{"formula": "amorphous SiOCN with 11% H (modelled as Si40O40N18C10H14)", "case": "reaction Si-N + HCl → Si-Cl + H-N of one molecule with one Si-N bond, at one 1.72 Å bond picked for a low transition state, with the attacked Si bonded to 1 O and 3 N, and the leaving N to 1 H and 2 Si at angles of 116° and 116° to the bond, in the product", "xc": "r2SCAN+rVV10", "remark": "the glass is a bond-switching model; the attacked bond doesn't fully break", "internuclear distance r between the attacked silicon and the leaving nitrogen [Å]": 1.90, "internuclear distance r between the attacked silicon and the chlorine of the attacking molecule [Å]": 2.34, "internuclear distance r from the transferred H to the Cl of the attacking molecule [Å]": 2.35, "leaving N–transferred H separation [Å]": 1.03}